First-principles data

Q: What does Boltzmann equation in r2SCAN+rVV10 give for tetragonal SnHgAg₂Te₄ in I-4, No. 82 (temperature: 300)?
A: The mean width of the phonons, as a share of their frequency, at 300 K by the Boltzmann equation in r2SCAN is 5.88 % and the share of the lattice thermal conductivity that is tunnelling between modes at 300 K by the Boltzmann equation in r2SCAN is 14.56 %.

Task: estimate the Boltzmann equation in r2SCAN result for CuMg$_{14}$AlO$_{16}$ in Pmmm, orthorhombic.
Answer: mean width of the phonons, as a share of their frequency, at 300 K by the Boltzmann equation in r2SCAN 2.96 % and mean lattice thermal conductivity in r2SCAN at 300 K 9.33 W/(m K)

Q: What does Boltzmann equation in r2SCAN give for Hg$_2$CdSe$_3$ in Imm2, orthorhombic (temperature: 300, grain: 20)?
A: The mean width of the phonons, as a share of their frequency, at 300 K by the Boltzmann equation in r2SCAN is 7.15 % and the share of the lattice thermal conductivity that is tunnelling between modes at 300 K by the Boltzmann equation in r2SCAN is 14.57 %.

Q: What does Boltzmann equation in r2SCAN+rVV10 give for In$_4$Te$_3$Se in P2/c, monoclinic?
A: The mean width of the phonons, as a share of their frequency, at 300 K by the Boltzmann equation in r2SCAN is 4.60 %.